Calculated properties

Calculations on Mg3SeTe2 (space group P3m1) (biaxially strained by -1% in the (0001) plane) with HSE06@PBE yield a calculated direct band gap of 2.639 eV.

With HSE06, we obtain for Sc2Ge2Te5 (space group P-3m1) a calculated direct band gap of 1.069 eV.